DFT results

* AgAuF6 [P-3, No. 147]: HSE06 (remark: doubtful: it includes the strain energy of another functional's geometry) energy relative to the R-3 order 111.1 meV/atom
* BiInF6 [P-3]: optPBE-vdW (remark: doubtful: it includes the strain energy of another functional's geometry) energy relative to the R-3 order 5.293 meV/atom
* HfCdO3 [R32, No. 155], R3-ordered, unlike-pair fraction 12%: B3LYP (remark: doubtful: it includes the strain energy of another functional's geometry) energy relative to the R-3 order 164.7 meV/atom